First-principles data

Task: estimate the DFT (r2SCAN) result for Sr2LaAlO5 in Ima2.
Answer: volume per atom 14.4 Å³/atom